Computed values

formula & symmetry & case & functional & calculated width of the largest electronic gap close to E$_F$ [eV] & calculated ε(lowest unoccupied) − ε(highest occupied) [eV] & total spin magnetic moment of the cell [Bohr magnetons] & maximum local spin moment [Bohr magnetons] \\
\hline
Zr$_3$GeO$_8$ & I$\bar{4}$2m, No. 121 & substitutional cobalt impurity at the germanium site (CoGe), 1/4 substitution & DFT-HSE06 & 2.405 & 2.405 & 5 & 3.286 \\